DFT results

DD-r2SCAN gives a Co_i center in monoclinic hafnium(IV) oxide (space group P2_1/c, #14) (net spin 2 μB at charge +1 and 1 μB at charge 0, in a metastable form at charge 0) (remark: a lower electronic state was found; the carrier changes its orbital on the way; such barriers missed their lab check, and real ones can be far lower) a Marcus-theory energy barrier to electron capture, initial charge +1 of 0.00 eV.